First-principles data

Crystal, Case, Theory, Remark, "Energy to press the molecule through the layer, relative to the gas [eV]"
Ir(acac)(CO)2 adsorbed on Ir(111) precovered with 5.0 C2H5 per nm², "1.61 nm² cell, acac: acetylacetonate", RPBE//rev-vdW-DF2, "a rough estimate, and no saddle", 3.70
H2 adsorbed on Mo(321) precovered with 7.2 Cl per nm², 1.11 nm² cell, r²SCAN+rVV10//rev-vdW-DF2, "a rough estimate, and no saddle", 0.19
Ti(N(CH3)2)2Cl2 adsorbed on Al-terminated Al3Ti(110) precovered with 2.9 CH3CH(CH2)CH3 per nm², periodic surface cell of 1.4 square nanometres, optB88-vdW//rev-vdW-DF2, "the search may have missed a lower arrangement of the layer; a rough estimate, and no saddle; the path's top lies elsewhere", 0.01
TaF5 adsorbed on the C2H5-precovered Al-terminated Al3Ta(110) surface (5.0 C2H5/nm²), periodic surface cell of 1.4 square nanometres, RPBE//rev-vdW-DF2, "a rough estimate, and no saddle; the path's top lies elsewhere", 2.57
Al(C2H5)3 adsorbed on Al-terminated θ-CuAl2(001) precovered with 3.3 (Cp) per nm², periodic surface cell of 1.83 square nanometres, rev-vdW-DF2, "a rough estimate, and no saddle; the path's top lies elsewhere", 0.88
adsorbed Al(CH3)3 on the Al-terminated γ-phase TiAl(110) slab with a preadsorbed I coverage of 6.6 nm⁻², periodic surface cell of 1.37 square nanometres, rev-vdW-DF2, "may include a further rebuilding of the surface; a rough estimate, and no saddle", 1.81